Simulation summary

- NaInTe in Cmcm: r²SCAN shifted to the HSE06 gap + spin-orbit coupling refractive index at 589 nm (along a) 3.31, refractive index at 589 nm (along b) 3.31, refractive index at 589 nm (along c) 1.68
- AgRhF6 in P-1: r²SCAN shifted to the HSE06 gap refractive index at 589 nm (at 21° from c) 1.61, refractive index at 589 nm (at 21° from a) 3.30, refractive index at 589 nm (nearly perpendicular to the ac plane) 2.22